Calculated properties

compound; symmetry; functional; absorption of a small sphere in water (400 to 700 nm) [μm²/μm³]; absorption of a small sphere in water (700 to 1350 nm) [μm²/μm³]
DyIr3B2; #191; DFT (r2SCAN); 14; 4.8
La3Ga4Si2; C2/m; DFT (r2SCAN); 15; 4.1
RhAuZn6; #69; DFT (r2SCAN); 15; 3.3
NbNiP2; #62; DFT (r2SCAN); 12; 4.7